Calculated properties

When an O-site vacancy (V_O) in K2Na4Be2O5 (space group P42/mnm) (Wyckoff position 2a at (0, 0, 0), chemical potentials most favourable to the defect) is calculated with r²SCAN with HSE06 band edges (remark: further charges may be stable), the formation energy at the VBM for charge state +2 is -2.79 eV, the formation energy at the VBM for charge state +1 is -0.72 eV and the formation energy at the VBM for charge state 0 is 2.42 eV.
We ran HSE06 on the Y3Ti4O12(100) surface (space group Pnma) (outermost layer 2 O, subsurface Y and O, from the bulk band edges) and found that its EA is 2.50 eV.
When the ZrNb3O6(10-11) surface (space group R-3) (outermost layer O, subsurface O and ZrNb, from the bulk band edges) is calculated with HSE06, the E_vac − E_VBM is 4.62 eV.
We ran r2SCAN on the UCu2Si2(001) surface (space group I4/mmm) (outermost layer Si, subsurface U and, on the other side, outermost layer 2 Cu, subsurface Si) and found that its mean surface energy γ is 1.89 J m-2 and its half the trace of the mean surface stress tensor (tensile positive) is 1.6 N/m.